Computed values

RPBE gives Ba substituting for La in LaRu3Si2 (space group P6/mmm) (1 in 6) an electronic density of states near the Fermi level (within about 0.4 eV) of 0.555 states/eV per atom.

r2SCAN meta-GGA predicts that substitutional aluminum on the tin site in D019 SnNi₃ (1 of 6 replaced) has an electronic density of states near the Fermi level (within about 0.4 eV) of 0.733 states/eV per atom.

r2SCAN meta-GGA gives substitutional bismuth on the tin site in rocksalt tin monophosphide (1 of 16 replaced) an electronic density of states near the Fermi level (within about 0.4 eV) of 0.310 states/eV per atom.

DFT (PBEsol) predicts that Bi substituting for Ge in GeSi7 (space group R3) (1 in 4) has an electronic density of states near the Fermi level (within about 0.4 eV) of 0.193 states/eV per atom.

WC predicts that substitutional aluminum on the silicon site (next to 4 Si) in Si₃C (space group P4̄m2, no. 115) (doped with 4.17% aluminum) has an electronic density of states near the Fermi level (within about 0.4 eV) of 0.197 states/eV per atom.

DFT (PBEsol) gives a neutral missing titanium atom (site 1 of 3) in ordered TiSi₀.₈₇₅Ge₀.₁₂₅ (space group C2/m, no. 12) (32 atoms per supercell) an electronic density of states near the Fermi level (within about 0.4 eV) of 0.637 states/eV per atom.

r2SCAN meta-GGA predicts that substitutional zirconium on the titanium site in ordered Hf₀.₅Ti₀.₅N (space group P4/mmm, no. 123) (doped with 25% zirconium) has an electronic density of states near the Fermi level (within about 0.4 eV) of 0.390 states/eV per atom.

DFT (PBEsol) gives ordered Ta₁.₅Nb₁.₅Ga₂ (space group Amm2, no. 38) an electronic density of states near the Fermi level (within about 0.4 eV) of 0.400 states/eV per atom.